Simulation summary

Mg-doped polar orthorhombic Hf0.5Zr0.5O2 (Pca2₁) with Mg on 3.12% of cation sites and charge-compensating vacancies on 1.56% of O sites, (111) film with εxx = εyy = +3% in the film plane, one quasirandom Zr16Hf15MgO63 supercell, monodomain, index 1 for the long axis, index 3 for the polarization direction relative to fluorite | PBEsol (remark: not checked against measurements) | e33 piezoelectric coefficient -1.24 C/m² | e31 piezoelectric coefficient -2.65 C/m² | e32 piezoelectric coefficient -1.94 C/m² | e15 piezoelectric coefficient -0.38 C/m² | e24 piezoelectric coefficient 0.93 C/m²